orthorhombic LuBa3Sb2O9 [#71] | DFT (r2SCAN) | cell volume per atom 14.8 Å3/atom
HgSn$_4$Se$_4$ [I-42m] | DFT-PBE | density ρ 5.25 g cm⁻³ | formation energy with respect to competing phases 30 meV/atom | cohesive energy of the solid 2.95 eV per atom
Nb$_2$O$_4$(TeO$_3$) [C2] | r2SCAN+D4 | cell volume per atom 13.3 Å3/atom
Be(OH)F [Pmn21] | hybrid DFT (HSE06) | calculated energy gap 7.89 eV
LiGeSbTe3 [P3m1] | r2SCAN+rVV10 | E$_f$ -0.34 eV per atom
NaSmTiO$_4$ [P4/nmm] | DFT (r2SCAN) (remark: 4f levels left out) | calculated energy gap 3.02 eV
LiSbS$_2$ [Fd-3m] | DFT (r2SCAN) | cell volume per atom 20.5 Å3/atom
CaGeP2S6 [P21] | DFT (r2SCAN) | E$_f$ -0.75 eV per atom